First-principles data

[r2SCAN molecular dynamics] bare Ir(100), recoil ejection of Ir from the surface, kick along the outward normal to the Ir atom, which has 8 Ir-Ir bonds to the surface and is outermost, 1.18 nm² cell at 0 K, one trajectory after a recoil of 9.032 eV: maximum restoring force on the Ir atom = 3.24 eV/Å, displacement of Ir along the outward surface normal at the maximum restoring force = 0.51 Å, ejection angle from the surface normal as the Ir clears the surface = 0 °, E_kin,∥(Ir) on clearing the surface = 0.00 eV, slab kinetic energy as the Ir atom clears the surface = 0.30 eV, maximum substrate atom displacement at the moment of Ir escape = 0.13 Å